First-principles data

| Crystal | System | Theory | Remark | Isotropic ¹⁴N hyperfine coupling a [MHz] | Axial ¹⁴N hyperfine coupling b (A∥ = a + 2b) [MHz] |
|---|---|---|---|---|---|
| 2H-aluminium nitride | defect pair of Li incorporated on the Al sublattice and a H interstitial defect (Li_Al–H_i), charge +1, spin 1, about Cs symmetry, nucleus: N with 4 Al at 1.88 to 1.90 Å, 2.92 Å from the atom with the most spin, mean of 2 alike | r²SCAN on HSE06 geometries | the ground state is unsure; in a test radical the isotropic part was over 25% off the all-electron value | 1.48 | 1.24 |